Calculated properties

1. Cr₅Ir in P4/mmm: PBEsol+SOC density of states N(E) averaged over approximately E_F ± 0.2 eV 1.020 states/eV per atom, maximum local spin moment 0.344 Bohr magnetons, largest magnitude of the atomic orbital moment μ_L 0.017 Bohr magnetons